Within PBEsol, TiGeO₄ in Cmmm is found to have a volume of 9.9 Å³/atom.